formula  system  functional  remark  U_eff (q = 0) [eV]  U_eff (q = -1) [eV]
interstitial oxygen near the interface between amorphous ZrO2 and the underlying amorphous Al2O3  a-Al2O3, 2.7 Å from interface 1, neighbours 1 Al + 1 O at q = +2, 2 Al + 1 Zr at q = -2  TASK  one site in one model; not converged with the cell's size; its depth differs with its charge; the same calculation in HSE06 missed its lab check  -0.39  1.03